Relaxed structures from a DFT study of interstitial C near the interface of SiO2 on Si(001) (model 2)

They can include metastable forms and reference structures, such as a clean host or a free molecule. Learned potentials proposed many of the starting structures, and made any amorphous part.

A periodic cell (CH12O168Si334, charge +1, net moment 1 μB), relaxed in HSE06:
515
Lattice="12.1738 12.1738 0 -12.1738 12.1738 0 0.0833 -0.0539 29.9199" pbc="T T T"
H -0.066 8.171 0.081
H -0.077 20.334 0.068
Si -3.125 6.939 0.217
Si -3.13 19.112 0.232
Si 7.034 10.745 0.549
Si -5.149 10.74 0.56
Si 4.109 5.25 0.693
O -4.335 7.917 0.693
O 7.835 7.925 0.691
Si 4.098 17.427 0.678
Si -11.246 12.577 0.843
Si 0.933 12.577 0.838
O -3.567 5.563 0.939
O -3.582 17.744 0.963
Si -2.122 3.008 1.121
O 3.896 6.799 1.094
Si -1.029 7.747 1.109
Si -2.125 15.18 1.113
O 3.883 18.975 1.086
Si -1.032 19.92 1.109
O -10.131 11.428 1.173
O 2.044 11.427 1.174
H -8.647 13.399 1.177
H 3.527 13.399 1.168
Si -7.259 13.926 1.248
Si 4.914 13.928 1.243
Si 0.007 16.269 1.237
Si 0.01 4.093 1.25
Si -1.263 11.637 1.286
Si 10.909 11.636 1.288
O 2.987 9.099 1.91
O 2.985 21.274 1.909
Si -4.862 8.838 1.96
Si 7.311 8.846 1.959
Si -6.021 12.221 2.233
Si 6.155 12.222 2.225
Si 1.127 2.333 2.315
Si -3.441 4.595 2.253
Si 1.128 14.511 2.307
Si -3.441 16.761 2.261
Si 3.545 7.654 2.437
Si -7.431 15.929 2.388
Si 4.739 15.934 2.376
Si 3.541 19.827 2.433
Si -0.13 6.07 2.485
Si -1.182 9.647 2.486
Si -9.661 10.563 2.474
Si 2.515 10.562 2.475
Si -2.251 13.321 2.502
Si 9.919 13.318 2.503
Si -0.131 18.241 2.48
Si -1.184 21.82 2.486
Si -6.589 8.005 3.524
Si 5.589 8.01 3.528
Si 6.734 16.449 3.547
Si -3.145 9.191 3.635
Si 9.027 9.19 3.637
Si -7.819 11.496 3.627
Si 4.359 11.497 3.625
Si -5.436 16.447 3.555
Si 2.956 3.003 3.689
Si 1.792 6.678 3.716
Si -4.242 12.835 3.651
Si 7.928 12.834 3.652
Si 2.957 15.18 3.682
Si 1.789 18.851 3.712
Si -1.906 5.464 3.84
Si 0.636 10.219 3.843
Si -1.903 17.634 3.841
Si 0.633 22.393 3.842
Si -0.53 1.812 3.89
Si -0.525 13.99 3.886
Si -6.046 6.128 4.906
Si 6.131 6.13 4.907
Si -7.239 9.716 5.029
Si 4.94 9.721 5.032
Si -3.682 10.996 5.029
Si 8.488 10.995 5.032
Si -8.497 13.338 4.981
Si 3.68 13.342 4.977
Si -4.863 14.654 5
Si 7.305 14.654 4.998
Si 2.389 4.837 5.056
Si -2.538 7.357 5.057
Si 0.049 12.107 5.135
Si 2.39 17.012 5.052
Si -2.539 19.528 5.057
Si 0.043 24.278 5.137
Si -1.207 3.657 5.166
Si 1.224 8.429 5.182
Si -1.199 15.832 5.168
Si 1.218 20.6 5.178
Si 4.29 5.483 6.308
Si -6.686 14.008 6.348
Si 4.287 17.654 6.31
Si -4.32 6.707 6.412
Si -0.675 7.892 6.44
Si -9.077 9.095 6.411
Si 3.106 9.098 6.412
Si -5.471 10.36 6.408
Si 6.702 10.365 6.42
Si -1.837 11.544 6.409
Si 10.332 11.54 6.411
Si -10.284 12.736 6.419
Si 1.896 12.741 6.417
Si 5.485 14.007 6.356
Si -3.06 15.212 6.432
Si 9.107 15.209 6.431
Si -4.32 18.882 6.416
Si -0.677 20.063 6.441
Si 0.614 4.271 6.488
Si 0.62 16.449 6.49
Si 3.686 7.274 7.746
Si -6.078 12.191 7.726
Si 6.091 12.193 7.747
Si -7.29 15.836 7.71
Si 4.879 15.837 7.718
Si 3.677 19.445 7.746
Si 1.248 2.397 7.768
Si -3.676 4.876 7.766
Si -0.035 6.09 7.814
Si -4.894 8.535 7.77
Si 7.279 8.535 7.778
Si -1.236 9.736 7.784
Si -9.702 10.921 7.777
Si 2.482 10.927 7.775
Si -2.429 13.375 7.762
Si 9.736 13.369 7.762
Si 1.255 14.577 7.769
Si -3.671 17.05 7.768
Si -0.032 18.265 7.821
Si -1.241 21.904 7.786
Si -0.592 1.778 9.114
Si 3.069 3.041 9.102
Si 1.832 6.718 9.106
Si -6.71 7.919 9.125
Si 5.467 7.919 9.139
Si -3.064 9.126 9.126
Si 9.108 9.124 9.133
Si 0.621 10.346 9.113
Si -7.883 11.584 9.098
Si 4.284 11.582 9.126
Si -4.253 12.757 9.094
Si 7.921 12.76 9.111
Si -0.582 13.963 9.116
Si 3.067 15.218 9.117
Si -5.487 16.424 9.119
Si 6.684 16.427 9.124
Si 1.83 18.895 9.124
Si 0.607 22.514 9.123
Si -1.856 5.46 9.151
Si -1.854 17.638 9.157
Si 2.445 4.879 10.434
Si -4.892 14.555 10.443
Si -1.228 3.599 10.455
Si -6.076 6.105 10.472
Si 6.106 6.095 10.476
Si -2.449 7.317 10.482
Si 1.221 8.537 10.484
Si -7.293 9.775 10.456
Si 4.865 9.764 10.486
Si -3.636 10.961 10.482
Si 8.528 10.952 10.494
Si 12.177 12.141 10.521
Si 0.029 12.152 10.509
Si -8.51 13.38 10.473
Si 3.66 13.39 10.5
Si 7.29 14.567 10.458
Si -1.226 15.779 10.464
Si 2.44 17.055 10.456
Si -2.445 19.493 10.492
Si 1.219 20.715 10.506
Si 0.61 4.254 11.762
Si 4.27 5.484 11.798
Si -4.262 6.728 11.844
Si -0.627 7.939 11.833
Si -9.123 9.231 11.822
Si 3.031 9.187 11.842
Si -5.475 10.38 11.812
Si 6.694 10.376 11.832
Si -6.694 13.961 11.843
Si -3.061 15.107 11.783
Si 9.12 15.131 11.801
Si 0.603 16.441 11.793
Si 4.269 17.672 11.813
Si -1.797 11.52 11.864
Si 10.347 11.518 11.897
Si -10.318 12.754 11.857
Si 1.853 12.763 11.893
Si 5.489 13.97 11.858
Si -4.25 18.887 11.854
Si -0.635 20.121 11.862
Si 1.248 2.453 13.118
Si -3.66 4.817 13.075
Si -0.04 6.069 13.099
Si 3.673 7.338 13.114
Si -7.285 15.824 13.142
Si -3.664 16.95 13.065
Si -0.063 18.25 13.143
Si 3.704 19.57 13.091
Si -4.806 8.62 13.181
Si 7.342 8.598 13.19
Si -6.141 12.125 13.236
Si -2.464 13.315 13.215
Si 9.681 13.331 13.238
Si 1.224 14.645 13.164
Si 4.916 15.842 13.16
Si -1.179 9.73 13.289
Si 2.421 10.937 13.326
Si -9.735 10.964 13.325
Si 6.035 12.134 13.258
Si -1.208 21.899 13.335
Si 1.8 19.026 14.332
Si -0.575 1.82 14.428
Si -1.877 5.411 14.429
Si 1.797 6.736 14.359
Si 3.078 3.041 14.481
Si -6.639 7.998 14.472
Si 5.503 7.959 14.469
Si -0.596 13.988 14.491
Si 3.09 15.227 14.484
Si -5.446 16.416 14.482
Si 6.757 16.444 14.518
Si -1.895 17.509 14.458
Si -4.309 12.662 14.578
Si 7.821 12.738 14.644
Si -3.018 9.177 14.657
Si 9.1 9.174 14.69
Si 0.601 10.336 14.746
Si -7.904 11.523 14.729
Si 4.266 11.461 14.711
Si 0.604 22.575 14.749
Si 2.827 17.333 15.502
Si 2.522 4.976 15.671
Si -5.704 6.255 15.738
Si -5.875 18.351 15.743
Si -2.875 19.216 15.72
Si -1.204 3.601 15.776
Si -2.698 7.131 15.793
Si -4.827 14.582 15.802
Si 3.645 13.414 15.894
Si -8.523 13.464 15.949
Si 7.319 14.664 15.944
Si -1.251 15.737 15.935
Si -0.016 0.185 15.994
Si 1.175 8.349 15.952
Si -0.054 12.291 16.006
Si 1.295 20.645 15.995
Si -7.259 9.614 16.089
Si 4.885 9.552 16.105
Si -3.683 10.955 16.139
Si 8.468 10.997 16.147
O -4.361 18.805 16.348
O -4.221 6.689 16.384
Si 4.411 18.343 16.91
O -1.702 19.231 16.87
Si 0.604 4.492 16.963
Si 4.212 6.027 16.98
Si -0.671 7.303 17.093
C 0.14 15.999 17.082
Si 10.108 12.436 17.201
Si -6.625 14.144 17.18
Si 5.413 14.152 17.237
Si -2.942 14.701 17.193
Si 9.348 14.757 17.176
Si 1.25 17.395 17.187
Si 3.221 8.219 17.261
Si -2.096 12.407 17.25
Si 1.799 13.032 17.291
Si -10.383 13.122 17.341
Si 3.316 20.458 17.291
Si -0.161 19.401 17.356
Si -5.404 9.934 17.544
O -0.051 5.873 17.585
Si 6.762 9.979 17.558
O 4.734 15.346 18.139
O -6.843 15.496 18.052
H -10.012 11.988 18.225
O -6.124 13.004 18.218
H 2.18 11.986 18.265
O 5.963 13.058 18.295
Si 1.119 15.065 18.298
Si 1.498 3.037 18.532
O -0.908 8.105 18.472
O 2.294 16.432 18.452
Si 4.009 16.731 18.504
O -3.199 15.45 18.649
O -2.978 3.325 18.651
Si 4.317 4.425 18.663
O -1.599 22.133 18.786
O 2.993 8.514 18.863
O -0.436 19.786 18.903
O 3.035 20.636 18.908
O 2.933 3.654 19.02
Si -6.128 11.602 19.006
Si 5.959 11.617 19.027
O -2.314 10.149 19.223
Si -4.947 8.308 19.345
Si 10.648 11.513 19.262
O -3.14 20.109 19.35
Si 7.462 8.434 19.358
Si -1.706 11.632 19.42
O -5.946 6.998 19.452
O 6.419 7.182 19.535
O -3.378 7.826 19.463
Si -1.638 20.699 19.521
Si -1.964 8.621 19.553
O -7.614 11.399 19.622
O 4.461 11.371 19.598
O 0.538 15.043 19.789
O -0.037 24 19.844
O 0.58 2.943 19.859
O -0.135 11.679 19.864
O 4.973 4.997 20.022
O 4.498 17.17 19.976
O -5.077 11.671 20.237
Si 8.99 15.254 20.239
O 6.947 11.656 20.307
Si -3.321 15.348 20.263
O 8.082 13.946 20.442
Si 2.957 8.316 20.471
O 9.589 11.762 20.465
Si 2.977 20.514 20.534
Si 5.471 6.41 20.623
H -5.252 9.108 20.553
H 7.315 9.246 20.581
O -4.302 14.13 20.644
Si 5.291 18.457 20.596
O -2.525 12.254 20.669
O -9.79 12.227 20.842
O 2.292 12.203 20.806
O -1.773 2.786 20.947
O 4.147 7.304 20.929
O 1.474 7.854 20.926
O -1.175 8.613 20.947
O -1.85 15.062 20.859
O -3.913 4.327 20.97
Si -8.469 11.296 20.985
Si 3.614 11.267 20.968
Si 8.197 12.424 20.966
O -3.929 16.657 20.996
O 4.128 19.487 21.048
O 1.504 20.092 21.032
O -1.132 20.91 21.034
Si -4.057 12.595 21.072
Si -0.197 2.743 21.247
O 3.207 9.73 21.19
O -8.897 9.765 21.194
Si -11.367 12.131 21.2
Si 0.721 12.103 21.188
Si -0.288 14.922 21.177
Si 0.051 7.875 21.702
O -0.441 6.346 21.802
O 0.139 13.49 21.775
O 6.222 17.926 21.806
O -0.45 18.592 21.846
Si 0.07 20.117 21.79
O 0.258 1.322 21.854
O -5.831 18.192 21.936
O -7.565 11.71 22.244
O 4.513 11.713 22.221
O 0.103 16.054 22.233
O 0.129 3.851 22.348
O 0.619 10.987 22.317
Si 7.317 16.809 22.26
Si -4.827 16.971 22.324
O 0.643 23.132 22.269
H 8.132 12.332 22.424
H -4.247 12.384 22.507
O 6.601 15.429 22.722
O -5.609 15.622 22.772
Si -0.191 5.287 22.98
Si -0.168 17.465 22.954
O 0.136 8.614 23.148
O 0.152 20.824 23.249
O -3.996 5.159 23.533
Si 0.039 10.177 23.569
O -3.912 17.39 23.596
Si 0.058 22.412 23.577
O -7.19 13.749 23.75
O 1.156 17.924 23.728
O 1.094 5.806 23.781
O -1.476 10.695 23.811
O 10.718 10.766 23.802
Si 4.576 12.136 23.774
Si -7.544 12.184 23.784
O 4.932 13.702 23.801
O -1.437 5.3 23.986
O -1.355 17.453 24.026
Si -6.065 14.831 24.109
Si 6.099 14.752 24.108
O -8.998 11.92 24.433
O 3.131 11.856 24.433
Si -2.817 4.779 24.592
O 5.707 11.342 24.589
O -6.436 11.408 24.647
Si -2.743 16.951 24.634
O -2.679 3.171 24.737
O -2.612 15.338 24.746
O -3.964 10.6 24.812
O 8.208 10.626 24.785
O -4.838 14.052 24.837
O 0.955 10.448 24.878
O 7.304 13.985 24.88
O 5.591 18.53 24.949
O 0.973 22.739 24.872
O 3.204 5.213 25.036
O 5.575 6.344 24.973
O -5.876 8.878 24.976
O 6.334 8.852 24.973
Si -2.449 11.073 25.047
Si 9.725 11.094 25.036
O 5.495 15.923 25.025
O 3.232 17.371 25.018
O -6.716 15.91 25.102
Si 1.625 5.409 25.236
O -2.524 12.693 25.214
O 9.652 12.708 25.241
Si 1.651 17.558 25.206
Si -5.449 10.38 25.38
Si 6.727 10.369 25.351
Si -3.335 14.079 25.449
Si 4.712 5.089 25.518
Si 2.366 10.94 25.51
Si -9.779 11.013 25.508
Si 8.816 14.076 25.466
Si 4.745 17.259 25.481
O 0.975 16.139 25.636
O 0.936 3.992 25.658
Si -6.162 7.595 25.894
Si 6.036 7.58 25.902
O -8.886 9.728 25.911
O 3.287 9.678 25.92
O -3.047 5.475 26.038
O -2.977 17.614 26.094
O 1.277 6.626 26.244
O 1.278 18.781 26.203
O -1.863 22.358 26.232
O -1.856 10.187 26.256
O -9.286 14.648 26.545
O 2.903 14.605 26.58
O -4.809 19.387 26.738
Si 1.359 2.917 26.799
O -4.846 7.24 26.758
Si 1.375 15.073 26.795
O 0.431 1.567 26.863
O -7.368 7.891 26.922
O 2.121 11.738 26.887
O -10.02 11.797 26.895
O 0.443 13.725 26.854
O 4.853 7.898 26.953
O -5.518 10.531 27.007
O 6.652 10.544 26.977
O -3.389 14.375 27.032
O 8.78 14.396 27.045
O 4.713 5.147 27.132
O 4.743 17.303 27.095
H -8.577 14.782 27.18
H 3.616 14.802 27.193
Si -3.93 6.022 27.282
Si -8.469 8.995 27.3
Si 3.726 8.98 27.319
Si -3.911 18.171 27.294
O -0.151 8.509 27.537
O -0.17 20.667 27.495
Si 1.088 7.432 27.634
Si -1.048 9.875 27.606
Si 1.075 19.596 27.59
Si -1.046 22.046 27.578
Si -11.278 12.409 27.694
Si 0.896 12.397 27.697
O -4.888 16.96 27.769
O 7.296 16.971 27.777
O -0.176 11.209 27.894
O 2.4 20.468 27.939
O -0.154 23.37 27.857
O 2.429 8.282 27.979
O -6.774 15.074 28.102
O 5.419 15.076 28.098
O 1.164 3.691 28.186
O 1.154 15.861 28.171
Si -6.423 16.663 28.164
Si 5.761 16.666 28.155
O -7.761 10.026 28.341
O 4.422 10.039 28.34
O -6.7 12.447 28.299
O 5.489 12.455 28.29
Si -6.356 10.852 28.383
Si 5.83 10.859 28.366
O -3.049 6.583 28.526
O -2.891 12.323 28.536
O 9.296 12.333 28.532
O -3.051 18.739 28.548
Si -3.308 13.885 28.553
Si 8.872 13.893 28.561
O 0.895 18.447 28.734
O 0.903 6.277 28.77
O -2.175 9.785 28.789
O -2.164 21.967 28.771
Si -6.332 13.832 29.058
Si 5.853 13.834 29.058
O -10.914 12.904 29.194
O 1.278 12.903 29.189
Si 1.301 4.79 29.337
O -4.738 13.977 29.289
O 7.445 13.976 29.304
Si 1.292 16.966 29.316
O -2.319 2.654 29.434
O -2.328 14.822 29.428
Si -2.785 11.089 29.614
Si 9.4 11.092 29.604
O -6.699 17.283 29.62
O 5.462 17.295 29.601
O 2.861 4.74 29.815
O 2.852 16.919 29.795
